CaZrPd2 (P4/mmm, no. 123) by SevenNet-l3i5 (machine-learned potential) => elastic constant C44 17.44 GPa, Poisson's ratio (Hill average) 0.381, longitudinal speed of sound in a polycrystal 4.051 km/s, transverse speed of sound in a polycrystal 1.779 km/s, elastic Debye temperature 217.0 K
MgScZr2C (P4/mmm, no. 123) by r2SCAN meta-GGA => phonon-limited resistivity at 300 K 38 μΩ cm